rhombohedral ordered Ta₀.₅Nb₀.₅C [R3̄m, #166], (0001)-plane biaxial strain: +3% by DFT (PBE) => density of states within about 0.2 eV of the Fermi energy 0.363 states/eV per atom, ⟨v_F⟩ 7.075 10⁵ m/s, E_strained − E_unstrained 35.86 meV/atom, average in-plane stress (tensile positive) 16.30 GPa
hexagonal Br₂MoP₂W [P6̄m2, #187] by rev-vdW-DF2 => density of states within about 0.2 eV of the Fermi energy 0.989 states/eV per atom